Calculated properties

r2SCAN on HSE06 geometries predicts that a carbon–bismuth defect pair (C$_{\mathrm{Ge}}$–Bi$_{\mathrm{Ge}}$) in diamond-cubic Ge (space group Fd$\bar{3}$m) (at the measured lattice, charge 0, spin 1/2, about C3v symmetry, nucleus: Ge with 4 Ge at 2.45 Å, 8.37 Å from the atom with the most spin, mean of 3 alike) (remark: the isotropic part lacks core polarization) has an a$_{iso}$(⁷³Ge) of -11.9 MHz and a uniaxial part (A∥ − A$_{iso}$)/2 of the Ge-73 hyperfine tensor of -0.65 MHz.